{"formula": "tetragonal SrSbSe2F", "sg": "P4/nmm", "case": "+1.2% (001) biaxial strain", "xc": "revPBE+D3(BJ)", "volume [Å³ per atom]": 23.9}
{"formula": "γ-TiAl", "sg": "P4/mmm", "case": "at p = 6 GPa", "xc": "r2SCAN", "volume [Å³ per atom]": 15.3}
{"formula": "γ′-Fe4C", "sg": "Pm-3m", "case": "+2.4% uniaxial strain along [110]", "xc": "PBE", "volume [Å³ per atom]": 10.7}
{"formula": "tetragonal ordered PtGe0.5Si0.5", "sg": "P4mm", "xc": "PET-OMat-S (machine-learned potential)", "volume [Å³ per atom]": 15.8}